Computed values

## tetragonal IrNi2Si in P4/mmm, 193Ir Mössbauer spectrum
r2SCAN meta-GGA results
ΔEQ(Ir): -3.49 mm/s
Vzz at the Ir nucleus: -22.6 ×10²¹ V/m²
(Vxx − Vyy)/Vzz at the Ir site: 0.00

## tetragonal Au4CuMg2 in I4/mmm, 197Au Mössbauer spectrum
r2SCAN meta-GGA results
ΔEQ(Au): 2.61 mm/s
Vzz at the Au nucleus: 23.5 ×10²¹ V/m²
(Vxx − Vyy)/Vzz at the Au site: 0.55

## La5Ir2Cu in I4/mcm, 193Ir Mössbauer spectrum
r2SCAN meta-GGA results
ΔEQ(Ir): -1.79 mm/s
Vzz at the Ir nucleus: -10.7 ×10²¹ V/m²
(Vxx − Vyy)/Vzz at the Ir site: 0.73

## monoclinic CoIrNi4Rh2 in P2/m, 193Ir Mössbauer spectrum
r2SCAN meta-GGA results
ΔEQ(Ir): 0.89 mm/s
Vzz at the Ir nucleus: 4.99 ×10²¹ V/m²
(Vxx − Vyy)/Vzz at the Ir site: 0.99